[r2SCAN+rVV10] Ba40RuBi16O15 (space group I4mm): ΔHf = -1.8 eV per atom
[PBEsol] Cr3Si5B (space group Cmcm): compression modulus = 223 GPa
[r2SCAN+rVV10] LaDyO2Cl2 (space group Pmma), (001) surface: surface formation energy = 0.4 J/m^2
[the study of a defect (r2SCAN, against HSE06's band edges)] Cu2ZnSiTeSe3 (space group Cm), Pd on Cu's site: E_f(defect) at EF = (EV + EC)/2 for the most favorable chemical potentials = 1.60 eV